| Formula | Space group | System | Method | Result |
|---|---|---|---|---|
| Sr3AsCl3 | #221 | - | DFT-r2SCAN | density 3.27 g/cm³; energy above competing phases -45 meV/atom; cohesive energy 4.09 eV/atom |
| Li-Co-Sn compound LiCoSn4 | #140 | - | DFT-r2SCAN | net magnetic moment 0.00 μB per atom |
| FeMgOF3 | #9 | - | r2SCAN+U | volume 11.1 Å³ per atom |
| Li2PtAl | F-43m | - | DFT-PBE | formation energy -0.70 eV per atom |
| V3AsN | #63 | treated as non-magnetic | DFT-r2SCAN | volume 11.8 Å³ per atom |
| CsSbSiS4 | #4 | - | DFT-PBE | calculated least direct gap 2.28 eV |
| cesium cadmium gold sulfide CsCdAuS2 | #66 | - | r2SCAN+rVV10 | shear modulus 11 GPa; Young's modulus 30 GPa |
| cesium rhenium fluoride Cs2ReF6 | #164 | - | DFT-HSE06 | calculated least direct gap 4.17 eV |